DFT results

| compound | space group | system | theory | displacement d_max of the most displaced host atom [Å] |
|---|---|---|---|---|
| Nb5B2As | Fmmm, orthorhombic | neutral vacant B site (Va_B), 32-atom simulation cell | r2SCAN | 0.110 |
| CsH4AlO2F4 | C2/c, monoclinic | neutral H interstitial (H_i), 24-atom simulation cell | HSE06 | 0.124 |